First-principles data

crystal  symmetry  system  method  remark  result
dissociation of adsorbed AlCl₃ into adsorbed AlCl₂ and Cl on the Br-covered, Al-terminated Al₃Ti(110) surface (8.6 Br nm⁻²)  -  1.4 nm² cell  rev-vdW-DF2  this method missed its lab check on clean surfaces' barriers; the layer has a lower arrangement that the search missed; the surface itself rearranges; the layer rearranges into a higher form than its reference, and a lower one may exist; may include a further rebuilding of the surface; only an estimate, as no saddle converged; it binds differently on the clean surface  ΔETS relative to the clean surface (gas-phase reference for both) 2.18 eV
gaseous Ru(CO)4(py)  -  name: tetracarbonyl(pyridine)ruthenium  binary-encounter-Bethe (BEB) theory on Hartree-Fock orbitals with an ωB97M-V threshold  not checked against measurements  Maxwellian electron-impact ionization rate coefficient at Te = 2 eV 9.9e-16 m³/s; Maxwellian electron-impact ionization rate coefficient at Te = 3 eV 5.9e-15 m³/s; Maxwellian electron-impact ionization rate coefficient at Te = 5 eV 3.3e-14 m³/s; Maxwellian electron-impact ionization rate coefficient at Te = 10 eV 1.7e-13 m³/s
cubic InAl₃P₄  P4̄3m  nickel substitutional on indium, an ordered alloy  HSE06  less sure for a partly filled d or f shell; a charge may not be stable; the host's gap may be too narrow; this method missed its lab check  E(−1/−2) - E_VBM 2.16 eV; E_CBM - E(−1/−2) 0.24 eV
a Ga dangling bond (backed by two As and one O) near the interface of Al2O3 on Ga-terminated GaAs(001)  -  0.8 Å into the GaAs from interface 1, the upper cation-terminated (001) face of GaAs against Al2O3, total charge 0, reaction: among the atoms of Ga-H + HF, a step that breaks Ga-H, Al-O, Al-O, O-Al and F-H and forms Ga-O, O-Al, O-Al, Al-F, Al-F, Al-O, Al-O and H-H  RPBE  one path at one site in one model; the start is hardly a minimum; not checked against measurements  energy of the initial state with respect to a lone neutral passivated site and a free HF molecule 1.43 eV